Within r2SCAN+rVV10, triclinic Pb2AuI7 (No. 2) is found to have a mean Bader basin volume (Pb) of 26.0 Å³, a mean Bader basin volume (Au) of 23.3 Å³ and a mean Bader basin volume (I) of 43.5 Å³. Within r2SCAN, monoclinic Ca2Mg3Au2In (No. 8) is found to have a unscreened plasma energy of free electrons of 4.41 eV, a least unscreened plasma energy over polarisations of 3.51 eV, a lowest plasmon of 10.40 eV, a plasmonic quality −ε1/ε2 at 633 nm of 0.36, a sunlight absorbed by an opaque piece of 32 % and a daylight through a 10 nm film of 27 %. Within r2SCAN+U, orthorhombic Cu2GaF6 (No. 58) is found to have a magnetisation of 0.10 T. triclinic LiAgI2Br6 (No. 2) was studied in r2SCAN+rVV10, where its mean Bader charge (Li) equals 0.90 e, its mean Bader charge (Ag) equals 0.67 e, its mean Bader charge (I) equals 0.23 e and its mean Bader charge (Br) equals -0.34 e. hexagonal Hf3Ti2Sb3 (No. 193) was studied in r2SCAN, where its field gradient Vzz (Hf) equals -2.37 ×10²¹ V/m², its field gradient's asymmetry (Hf) equals 0.15, its quadrupole coupling size (Hf) equals 193 MHz, its highest NQR line (Hf) equals 41.3 MHz, its field gradient Vzz (Ti) equals -3.15 ×10²¹ V/m² and its field gradient's asymmetry (Ti) equals 0.00. Within r2SCAN, hexagonal Th6CoTl2 (No. 189) is found to have a colour CIELAB (L*) of 87, a colour CIELAB (a*) of -1, a colour CIELAB (b*) of 3 and a colour CIELAB (C*) of 3. Within r2SCAN, CsBeMnS3 (Cmcm) is found to have an electron mass (along a) of 0.54 m_e, an electron mass (along b) of 16 m_e and an electron mass (along c) of 33 m_e. orthorhombic ordered Mg0.5Zn1.5Ag (No. 69) was studied in r2SCAN, where its colour CIELAB (L*) equals 88, its colour CIELAB (a*) equals 0.00, its colour CIELAB (b*) equals -1 and its colour CIELAB (C*) equals 1. monoclinic Ba6Se5 (No. 12) was studied in r2SCAN+rVV10, where its elastic constant (C11) equals 56.0 GPa, its elastic constant (C12) equals 16.7 GPa, its elastic constant (C13) equals 23.2 GPa, its elastic constant (C22) equals 55.9 GPa, its elastic constant (C23) equals 23.4 GPa and its elastic constant (C33) equals 50.0 GPa. Within r2SCAN, RbLaNb2O7 (P4/mmm) is found to have an energy above hull of 20 meV/atom, a cohesive energy of 6.49 eV/atom and a density of 5.15 g/cm³. LaIrP (I41md) was studied in r2SCAN, where its shear modulus equals 45.6 GPa, its Young's modulus equals 123 GPa, its Poisson ratio equals 0.35, its density equals 9.71 g/cm³, its hydrostatic bulk modulus equals 137 GPa and its universal anisotropy index equals 0.10. Within r2SCAN, monoclinic ordered NbW2.5Mo2.5 (No. 12) is found to have an interband ε2 (0.5 eV) of 44, an interband ε2 (0.75 eV) of 24, an interband ε2 (1 eV) of 28, an interband ε2 (1.25 eV) of 32, an interband ε2 (1.5 eV) of 31 and an interband ε2 (2 eV) of 26. Within r2SCAN, orthorhombic TiV14Mo (No. 65) is found to have a mean Bader basin volume (Ti) of 11.2 Å³, a mean Bader basin volume (V) of 13.6 Å³ and a mean Bader basin volume (Mo) of 20.5 Å³. Within r2SCAN, monoclinic Y4RhSb (No. 11) is found to have a plasma frequency of 1.82 eV, a rms Fermi velocity of 2.11 ×10⁵ m/s, a resistivity times mean free path of 33.7 ×10⁻¹⁶ Ω m², a lowest plasma frequency of 1.37 eV, a highest plasma frequency of 2.02 eV and a resistivity times mean free path along best axis of 27.0 ×10⁻¹⁶ Ω m². BaYCuCoO5 (P4/nmm) was studied in r2SCAN+U, where its shear modulus equals 67.0 GPa, its Young's modulus equals 173 GPa, its Poisson ratio equals 0.29, its density equals 6.29 g/cm³, its hydrostatic bulk modulus equals 129 GPa and its universal anisotropy index equals 1.0. hexagonal SmAgSi (No. 189) was studied in r2SCAN, where its states at the Fermi level per eV per atom of its element (Sm 5d) equals 0.21, its states at the Fermi level per eV per atom of its element (Ag 4d) equals 0.021 and its states at the Fermi level per eV per atom of its element (Si 3p) equals 0.12. monoclinic Rb3Pb2CeS6 (No. 12) was studied in r2SCAN+rVV10, where its states at the Fermi level per eV per atom of its element (Pb 6s) equals 0.61, its states at the Fermi level per eV per atom of its element (Pb 6p) equals 0.017, its states at the Fermi level per eV per atom of its element (Ce 5d) equals 0.20, its states at the Fermi level per eV per atom of its element (Ce 4f) equals 0.81 and its states at the Fermi level per eV per atom of its element (S 3p) equals 0.69. orthorhombic RbHgPuS3 (No. 63) was studied in r2SCAN+rVV10, where its electrons per atom (filled shells, Rb 4p) equals 6.0, its band centre from the valence band top (filled shells, Rb 4p) equals -11.57 eV, its electrons per atom (filled shells, Hg 5d) equals 9.9, its band centre from the valence band top (filled shells, Hg 5d) equals -7.87 eV, its electrons per atom (filled shells, Pu 6d) equals 2.1 and its electrons per atom (filled shells, Pu 5f) equals 5.4. Within r2SCAN, triclinic Gd4Hf3O12 (No. 2) is found to have an elastic constant (C44) of 86.4 GPa, an elastic constant (C55) of 80.1 GPa, an elastic constant (C66) of 87.1 GPa, an elastic constant (C14) of -7.6 GPa, an elastic constant (C15) of 6.8 GPa and an elastic constant (C16) of -4.6 GPa. triclinic Yb8Tl3 (No. 2) was studied in r2SCAN, where its electrons per atom (filled shells, Yb 5d) equals 1.5, its band centre from the Fermi level (filled shells, Yb 5d) equals -2.12 eV, its electrons per atom (filled shells, Yb 4f) equals 13.8, its band centre from the Fermi level (filled shells, Yb 4f) equals -0.32 eV, its electrons per atom (filled shells, Tl 6s) equals 1.1 and its band centre from the Fermi level (filled shells, Tl 6s) equals -7.06 eV. orthorhombic LiEu2Ge3 (No. 58) was studied in r2SCAN, where its field gradient Vzz (Li) equals 0.01 ×10²¹ V/m². Within r2SCAN+rVV10 shifted to the HSE06 gap, monoclinic Tl3TcBr7 (No. 8) is found to have a calculated onset above band gap of 0.09 eV, an onset of direct absorption at 10 per μm of 2.23 eV, a direct absorption at 589 nm of 0.00 per μm and an efficiency of an ideal solar cell 0.5 μm thick by direct absorption of 18.6 %. orthorhombic Pd14PtBi (No. 38) was studied in r2SCAN, where its electrons per atom (filled shells, Bi 6p) equals 2.9 and its band centre from the Fermi level (filled shells, Bi 6p) equals -4.92 eV. orthorhombic Sr3GeSe4 (No. 25) was studied in r2SCAN+rVV10, where its volume equals 29.0 Å³/atom. triclinic K2CoCr4O14·2H2O (No. 2) was studied in r2SCAN+U, where its mean spins with what they induce (Co) equals 3 μB. Within r2SCAN, tetragonal BaCuIn2Ge (No. 107) is found to have an absorption of a small sphere in water (400 to 700 nm) of 12 μm²/μm³ and an absorption of a small sphere in water (700 to 1350 nm) of 5.7 μm²/μm³. tetragonal Li2VO(SO4)2 (No. 108) was studied in r2SCAN+U, where its net magnetic moment equals 0.00 μB/atom. orthorhombic DyPdGa (No. 62) was studied in r2SCAN, where its states at the Fermi level per eV per atom of its element (Dy 5d) equals 0.61, its states at the Fermi level per eV per atom of its element (Pd 4d) equals 0.18, its states at the Fermi level per eV per atom of its element (Ga 4s) equals 0.042 and its states at the Fermi level per eV per atom of its element (Ga 4p) equals 0.64. Within r2SCAN, Eu2O2S (P-3m1) is found to have a volume of 17.6 Å³/atom. monoclinic Ti2Pt3Cu2 (No. 12) was studied in r2SCAN, where its field gradient Vzz (Ti) equals 2.46 ×10²¹ V/m², its field gradient's asymmetry (Ti) equals 0.02, its quadrupole coupling size (Ti) equals 14.7 MHz, its highest NQR line (Ti) equals 3.15 MHz, its field gradient Vzz (Cu) equals -2.57 ×10²¹ V/m² and its field gradient's asymmetry (Cu) equals 0.48. Within r2SCAN, Ti4Mn3Ru (Pmmm) is found to have a reflectance (450 nm) of 50 %, a reflectance (550 nm) of 50 %, a reflectance (633 nm) of 51 % and a reflectance (650 nm) of 51 %. monoclinic PdPtSb6 (No. 12) was studied in r2SCAN+rVV10, where its mean Bader charge (Pd) equals -0.50 e, its mean Bader charge (Pt) equals -0.88 e and its mean Bader charge (Sb) equals 0.23 e.